Computed values

crystal & space group & system & method & remark & surface energy [J/m²] \\
\hline
AuPdSn$_{2}$(11$\bar{2}$0) & P$\bar{3}$m1 & 4.2 Å slab & PET-MAD-S 1.6 (machine-learned potential) & - & 0.70 \\
WC-type niobium nitride(11$\bar{2}$0) & - & 8.8 Å slab & PBE & doubtful: it includes the strain energy of another functional's geometry & 2.88 \\